Calculated properties

Crystal & System & Theory & Wiberg bond order from Mo to the ligand's phenolic O & Wiberg bond order from Mo to the ligand's phenolic OH & Wiberg bond index between molybdenum and the oxo oxygen \\
\hline
water-solvated [MoO$_{2}$(C$_{6}$H$_{5}$O$_{2}$)$_{2}$] complex & distorted octahedral, singlet, ligand bound by 2 phenolic O and 2 phenolic OH, protonated at coordinated phenolic O ×2; ligand, in any protonation state: catecholate & ωB97M-V/SMD//B3LYP-D4 with no outer waters & 0.67 & 0.16 & 1.74 \\